Computed values

B2CrMo2(211) (space group P4/mbm), spin-restricted; PBEsol; specific surface energy: 3.43 J/m2
vanadium(IV) telluride(110) (space group Pnnm); r2SCAN+rVV10; specific surface energy: 0.83 J/m2
AsBrW(001) (space group Pnma); PBEsol; specific surface energy: 0.03 J/m2
BeCaMnP2(102) (space group P2_1/c); r²SCAN; specific surface energy: 0.64 J/m2
KLaO6VW(01-18) (space group R-3); r²SCAN; specific surface energy: 1.32 J/m2
Fe7Ge(310) (space group Im-3m); r2SCAN+rVV10; specific surface energy: 2.67 J/m2
Ba3Mg2In3 (space group Cmcm), (001) surface; r²SCAN; specific surface energy: 0.48 J/m2
Hf8N5(001) (space group P-4m2); r²SCAN; specific surface energy: 1.73 J/m2
Nb2Mn (space group I4/mmm), (213) surface, no spin; r²SCAN; specific surface energy: 2.78 J/m2
HfSbTc(210) (space group F-43m); r²SCAN (remark: perhaps lowered by a distortion); specific surface energy: 1.19 J/m2
GdO4Ru(11-1) (space group Pc); r²SCAN (remark: may be polar); specific surface energy: 0.92 J/m2
Fe3Ge4Ni(11-23) (space group R3); r²SCAN; specific surface energy: 1.17 J/m2
Co3Si (space group I-4), (210) surface; r²SCAN; specific surface energy: 2.11 J/m2
Ag3VO4 (space group I-42m), (112) surface; r²SCAN; specific surface energy: 0.41 J/m2
MnO4Sn(010) (space group P2_1/c); r2SCAN+U; specific surface energy: 1.43 J/m2
lithium orthophosphate(110) (space group I-42m); r²SCAN; specific surface energy: 1.07 J/m2